Calculated properties

Q³ α-cristobalite SiO2(101) surface (4.9 SiOH nm⁻²), band of the rock of CH3 bonded to C (the highest in wavenumber of 3 such; one mode per cell) at the reacting site after the step O-SiMe3* + AlMe2(OiPr) → O-AlMe(OiPr)* + SiMe4 (earlier: SiMe3(NMe2) binds at O-H and loses NMe2 as HNMe2), 1.6 nm² cell | r2SCAN+rVV10 (remark: not checked against measurements; the product may have lower forms) | surface-normal component of the infrared intensity per cell 2.5 km/mol